Computed values

When trigonal lanthanum oxyselenide (La2O2Se) (P-3m1) (biaxially strained by -2% in the (0001) plane) is calculated with PET-OMat-S (machine-learned potential), the energy relative to the unstrained cell is 8.796 meV/atom and the mean in-plane stress, positive in tension is -3.463 GPa.
We ran PET-OMAD-S (machine-learned potential) on monoclinic NbW (P21/m) and found that its volume is 16.5 Å³ per atom.
When trigonal InGaAlN3 (P3m1) (uniaxially strained by +2.4% along [0001]) is calculated with PBEsol, the volume is 12.5 Å³ per atom.
We ran PBE+U on NaVGe3O8 (P-1) and found that its energy of formation is -2.17 eV per atom.